LAK on r²SCAN geometries predicts that a Zn atom (bonded to 3 O; to 4 O without the defect; 2.29 Å from the defect) at an O vacancy (charge 0; the missing O was bonded to 1 In and 3 Zn; nearest metals Zn at 1.8 Å, In at 1.9 Å, Zn at 2.3 Å and Zn at 2.7 Å) in a-InGaZnO4 at a low density of 5.24 g/cm³ (remark: such values missed their lab check; a learned potential made the glass) has a quadrupole coupling C_Q of ⁶⁷Zn of 49.9 MHz.